formula, symmetry, method, result
Bi2SeS2, Pnma, r²SCAN+rVV10, "Λ50 at 300 K (phonon BTE, r2SCAN) 16.7 nm; average lattice thermal conductivity κL at 300 K without isotope scattering (Boltzmann transport equation, r2SCAN) 1.22 W m-1 K-1; four-phonon scattering rate of heat-carrying phonons normalized to their total rate at 300 K (Boltzmann equation, r2SCAN functional) 10.0 %; lattice contribution to the thermal conductivity at 300 K, maximized over direction (Boltzmann equation, r2SCAN functional) 2.02 W m-1 K-1"
Ge6W8Mo3As6Te5Se2S15, P3, r²SCAN+rVV10, "Λ50 at 300 K (phonon BTE, r2SCAN) 243.9 nm; average lattice thermal conductivity κL at 300 K without isotope scattering (Boltzmann transport equation, r2SCAN) 40.56 W m-1 K-1; four-phonon scattering rate of heat-carrying phonons normalized to their total rate at 300 K (Boltzmann equation, r2SCAN functional) 6.0 %"
NiGa2S4, P-3m1, r²SCAN+rVV10, "Λ50 at 300 K (phonon BTE, r2SCAN) 75.8 nm; four-phonon scattering rate of heat-carrying phonons normalized to their total rate at 300 K (Boltzmann equation, r2SCAN functional) 5.0 %"
manganese platinum oxide (MnPt3O8), P2/m, DFT-r2SCAN, "Λ50 at 300 K (phonon BTE, r2SCAN) 109.1 nm; four-phonon scattering rate of heat-carrying phonons normalized to their total rate at 300 K (Boltzmann equation, r2SCAN functional) 2.9 %"
lithium yttrium magnesium arsenide (LiY3MgAs4), R3m, r²SCAN+rVV10, "Λ50 at 300 K (phonon BTE, r2SCAN) 41.3 nm; four-phonon scattering rate of heat-carrying phonons normalized to their total rate at 300 K (Boltzmann equation, r2SCAN functional) 8.3 %"
mercury cadmium oxide (HgCd5O6), C2/m, DFT-r2SCAN, "Λ50 at 300 K (phonon BTE, r2SCAN) 25.7 nm; four-phonon scattering rate of heat-carrying phonons normalized to their total rate at 300 K (Boltzmann equation, r2SCAN functional) 10.7 %"
cadmium zinc tin antimonide (CdZnSn2Sb4), I-4, r²SCAN+rVV10, "Λ50 at 300 K (phonon BTE, r2SCAN) 190.0 nm; four-phonon scattering rate of heat-carrying phonons normalized to their total rate at 300 K (Boltzmann equation, r2SCAN functional) 18.3 %"
Pt2IrTeSe5, P2/m, DFT-r2SCAN, "Λ50 at 300 K (phonon BTE, r2SCAN) 108.8 nm; four-phonon scattering rate of heat-carrying phonons normalized to their total rate at 300 K (Boltzmann equation, r2SCAN functional) 5.0 %"
VS, P63/mmc, DFT-r2SCAN, "Λ50 at 300 K (phonon BTE, r2SCAN) 46.5 nm; 4-phonon to total scattering rate ratio τ_4ph⁻¹/τ_tot⁻¹ for heat-carrying modes at 300 K (r2SCAN) 6 %"